First-principles data

formula	system	functional	remark	result
N on O's site in amorphous InGaZnO4	mean over sites, Fermi level at the conduction band minimum, against ½N2 and ½O2	DFT-r2SCAN	a learned potential made the glass; not checked against measurements, and a related check on crystals missed	formation energy (charge +1) 5.59 eV; formation energy (charge -1) 4.11 eV
α-cristobalite SiO2(101) with a single-silanol density of 4.9 × 10^14 cm⁻²	etch step (*CH2)(*O)2SiF + H(g) → (*O)2SiF• + *CH3 (H• breaking the Si-C back bond, from the C side; CH2 in place of one of the site's O neighbours), surface unit cell of 1.63 nm²	HSE06-D3(BJ)//r²SCAN+rVV10	not checked against measurements; the product probably lies well above its usual form	reaction energy (from the separated reactants to the product) 0.18 eV